β-Ga2O3, Ti atom occupying a Ga lattice site, charge 0, spin 1/2, on the Ga site with 6 O at a mean 2.00 Å, about Cs symmetry, nucleus: Ga with 4 O at 1.83 to 1.86 Å, 3.45 Å from the atom with the most spin, mean of 2 alike by PBEsol on HSE06 geometries => quadrupole coupling eQVzz/h of ⁶⁹Ga 14.9 MHz, net spin on the atom (in its Voronoi cell) 0.001 electrons
Ga1 N1, Ge atom occupying a Ga lattice site adjacent to a Fe atom occupying a Ga lattice site, charge 0, spin 2, about C1 symmetry, nucleus: Ga with 4 N at 1.90 to 2.00 Å, 3.17 Å from the atom with the most spin by r²SCAN on HSE06 geometries (remark: the sign means little, as η is near 1) => quadrupole coupling eQVzz/h of ⁶⁹Ga 17.2 MHz